Calculated properties

Calculations on the reaction GeH4(g) → GeH3* + H* (dissociative adsorption) at the two atoms of one dimer (bare Si and bare Si) on clean Si0.5Ge0.5(001)-(2×1) surface (A = 2.46 nm² per surface cell) with transition-state theory on r²SCAN+rVV10 (remark: this method missed its lab check on barriers; one random arrangement of the alloy) yield a log10(rate/s⁻¹) per free site from the gas at 1 Torr, 400 °C of 2.9, a log10(rate/s⁻¹) per free site from the gas at 1 Torr, 600 °C of 2.9, a log10(rate/s⁻¹) per free site from the gas at 1 Torr, 800 °C of 3.0, a log10(rate/s⁻¹) per free site from the gas at 1 Torr, 1000 °C of 3.1, a log10 of the rate constant in s⁻¹ from the adsorbed state at 400 °C of 9.8 and a log10 of the rate constant in s⁻¹ from the adsorbed state at 600 °C of 10.3.

Calculations on the etch step Br2(g) → Br (near the surface, with no covalent bond to it) + Br (on its neighbour Si), with none of the surface's bonds parted, where Br isn't free, but shares its unpaired electron with Br, 2.9 Å away (the first reaction of Br2 near the Si-Si back bond of (*Si)2(*SiBr)SiBr) on Si(100)-(2×1) passivated with one Br per dimer atom (two per dimer) (surface area of 1.18 nm² per cell) with transition-state theory on RPBE//r²SCAN+rVV10 (remark: r2SCAN+rVV10 missed its lab check on barriers; a higher saddle may lie on the way; a lower path may exist; a spin crossing wasn't calculated; a structure isn't fully relaxed; another bond may react more easily; the saddle may be that of another motion) yield a log10(rate/s⁻¹) per free site, from the gas at 1 Torr and 25 °C of -36.0, a log10(rate/s⁻¹) per free site, from the gas at 1 Torr and 250 °C of -19.4 and a log10(rate/s⁻¹) per free site, from the gas at 1 Torr and 600 °C of -10.3.

With transition-state theory on r²SCAN+rVV10, we obtain for the etch step (*O)3SiH + HCl(g) → (*O)2SiHCl + *OH (HCl breaking the Si-O back bond) on α-cristobalite SiO2(101) at a single-silanol coverage of 4.9 groups/nm² (simulation cell of 1.63 nm²) (remark: this method missed its lab check on barriers) a log10(r/s⁻¹) for barrier crossing per vacant site from the gas at 1 Torr and 25 °C of -16.5, a log10(r/s⁻¹) for barrier crossing per vacant site from the gas at 1 Torr and 250 °C of -8.5, a log10(r/s⁻¹) for barrier crossing per vacant site from the gas at 1 Torr and 600 °C of -4.1, a log10 of the rate constant in s⁻¹ for reaction from the adsorbed state at 25 °C of -14.4, a log10 of the rate constant in s⁻¹ for reaction from the adsorbed state at 250 °C of -3.0 and a log10 of the rate constant in s⁻¹ for reaction from the adsorbed state at 600 °C of 3.0.

With transition-state theory on HSE06-D3(BJ)//r²SCAN+rVV10 with a ωB97M-V cluster correction, we obtain for the etch step (*N)2(*NH)Si(CF3) + HCl(g) → (*N)2(*NH)SiCl + CHF3(g) (HCl replacing CF3) on β-Si3N4(0001) with 6.0 NH2 and 6.0 NH per nm² (1.50 nm² cell) (remark: r2SCAN+rVV10 missed its lab check on barriers) a log10(r/s⁻¹) for barrier crossing per vacant site from the gas at 1 Torr and 25 °C of -34.3, a log10(r/s⁻¹) for barrier crossing per vacant site from the gas at 1 Torr and 250 °C of -18.2, a log10(r/s⁻¹) for barrier crossing per vacant site from the gas at 1 Torr and 600 °C of -9.5, a log10 of the rate constant in s⁻¹ for reaction from the adsorbed state at 25 °C of -28.4 and a log10 of the rate constant in s⁻¹ for reaction from the adsorbed state at 250 °C of -11.1.

Calculations on the reaction SiH2Cl2(g) → SiH2Cl* + Cl* (dissociative adsorption) at the two atoms of one dimer (bare Ge and bare Ge) on otherwise H-covered Ge(001)-2×1 (2.56 nm² cell) with transition-state theory on HSE06-D3(BJ)//r²SCAN+rVV10 with a ωB97M-V cluster correction (remark: r2SCAN+rVV10 missed its lab check on barriers) yield a log10(rate/s⁻¹) per free site from the gas at 1 Torr, 300 °C of 1.2, a log10(rate/s⁻¹) per free site from the gas at 1 Torr, 400 °C of 1.2, a log10(rate/s⁻¹) per free site from the gas at 1 Torr, 500 °C of 1.2, a log10 of the rate constant in s⁻¹ from the adsorbed state at 300 °C of 7.3, a log10 of the rate constant in s⁻¹ from the adsorbed state at 400 °C of 8.0 and a log10 of the rate constant in s⁻¹ from the adsorbed state at 500 °C of 8.4.